1. Ga2Pt3Sr (space group P6/mmm, #191): HSE06 formation energy from the elements -1.01 eV per atom
2. AlNO4 (space group P21): MACE-MPA-0 (machine-learned potential) formation energy from the elements -1.12 eV per atom
3. MgTiAuZn (space group F-43m): RPA@r²SCAN formation energy from the elements -0.31 eV per atom
4. Pt5Ta (space group C2/m, #12): MACE-MPA-0 (machine-learned potential) formation energy from the elements -0.54 eV per atom
5. Al4YCd (space group Immm, #71): HSE06 (remark: doubtful: it includes the strain energy of another functional's geometry) formation energy from the elements -0.23 eV per atom
6. AgCuBa2O3 (space group Cm, #8): MACE-MPA-0+D3(BJ) (machine-learned potential) formation energy from the elements -1.67 eV per atom
7. Ga2ZnAu2La (space group P-3m1, #164): HSE06 formation energy from the elements -0.58 eV per atom
8. Ca3Se2Te (space group P-3m1, #164): PBEsol formation energy from the elements -1.90 eV per atom
9. In2B2AsP3 (space group Pm): r²SCAN-L formation energy from the elements -0.02 eV per atom
10. CdCs2Br (space group Cmcm, #63): optB88-vdW formation energy from the elements -1.09 eV per atom
11. Bi3AsSe6 (space group R3m, #160): rev-vdW-DF2 (remark: doubtful: it includes the strain energy of another functional's geometry) formation energy from the elements -0.30 eV per atom
12. Al3InBSb5 (space group R3m, #160): PET-OMat-S (machine-learned potential) formation energy from the elements 0.10 eV per atom